With PBEsol ΔSCF on HSE06 geometries, we obtain for a Si atom (bonded to 1 F at 1.60 Å and 3 C at 1.88 Å; bonded to the added F; 0.8 Å into the 4H-SiC from the interface at the Si face (0001) of 4H-SiC) at a Si dangling bond (backed by three C) with added F (charge 0; at the interface at the Si face (0001) of 4H-SiC) in a stack of 4H-SiC with a nitrided SiO₂ dielectric on its polar faces (remark: atoms' shifts narrowly missed their lab check; one small model of the interface; the frozen core made Si's shifts 12% too large in test molecules) a ΔBE (Si 2p, same atom, with defect minus without) of 0.82 eV, an initial-state Si 2p binding energy shift relative to the same atom in the defect-free structure of 0.66 eV and a core-hole screening contribution to the Si 2p shift with respect to the same atom in the absence of the defect of 0.16 eV.